Computed values

ordered Hf₀.₅Zr₁.₅N (010) surface (Amm2), 15.2 Å slab by HSEsol => calculated band gap 0.00 eV
MgLa2Cu4Si3 (P-4m2), In substituting for Mg, 1 in 4 by r2SCAN meta-GGA => substitution energy -0.37 eV
Ga2AlAs3 (Cc), (010) surface, 6.9 Å film by HSE06 hybrid DFT => calculated band gap 2.00 eV
Ru₂Cu₇Al₃ (P3m1), neutral antisite Al on the Ru sublattice (next to 4 Al, 9 Cu and 1 Ru), periodic cell with 36 atoms by r2SCAN meta-GGA => density of states within about 0.4 eV of the Fermi level 0.413 states/eV per atom
BaCaPb (001) surface (P4/nmm), 8.4 Å slab by r2SCAN meta-GGA => surface energy 0.38 J/m²
SrVSi₂O₇ (Cmcm) by r2SCAN meta-GGA => calculated widest gap near the Fermi level 1.982 eV, calculated gap between filled and empty levels 1.982 eV
BaMg₂Au, (001)-cut slab, ~13 Å thick, indexed on the ordered crystal's axes, outermost Mg replaced by Cd by HSEsol => work function 3.40 eV
BiSb2GaTe6 (P1), sheet, 2 layers by rVV10 => ionization energy 5.16 eV